Computed values

Crystal & Space group & System & Functional & Remark & Result \\
\hline
Si(100)-(2×1), with one H on each dimer atom & - & C atom (in C7H7O; bonded to H and 2 C; one of 5 alike) of reacted benzaldehyde (turned into C7H7O (with H from the slab, on Si)), coverage 0.85 per nm² & PBEsol ΔSCF on r²SCAN+rVV10 geometries & not checked against measurements; other products may be lower & core-level C 1s binding-energy shift (relative to C bonded to H and 2 C in gaseous benzaldehyde, a mean over 5 such atoms) -1.67 eV \\
monoclinic HfO2 & P21/c & Mg on Hf's site next to Ti on Hf's site, in its lowest form at each charge & hybrid DFT (HSE06) & the pair may not be bound; the supercell may bias an open shell's anisotropy; not checked against measurements & slope of defect formation energy vs. (001) biaxial tensile strain, charge state -3, Fermi level at VBM -72 meV/%; slope of defect formation energy vs. tensile strain, uniaxial stress along [100], charge -3, Fermi level at the valence band edge -120 meV/% \\
beta-gallium(III) oxide & C2/m, no. 12 & P atom occupying a Ga lattice site, tetrahedral Ga site, charge +2 & PBEsol (partly with r²SCAN force constants) + T-matrix & not checked against measurements; the defect's scattering is probably a little low; a charged defect's resonance can depend on the cell's size & lowest resonant phonon-scattering frequency, sharp or broad, from the scattering phase shifts 3.6 THz \\
ligand substitution [Pt(C$_2$H$_8$N$_2$)(H$_2$O)$_2$]²⁺ + C$_2$H$_8$N$_2$ ⇄ [Pt(C$_2$H$_8$N$_2$)$_2$]²⁺ + 2 H$_2$O in aqueous medium & - & ligand, in any protonation state: ethylenediamine & DLPNO-CCSD(T)/CBS//B3LYP-D4 plus ωB97M-V/SMD solvation with no outer waters & the same calculation in ωB97M-V/SMD missed its lab check; the method's mean absolute error on like measurements is 9.5 log units & lg K for complex formation at 25 °C 32.0 \\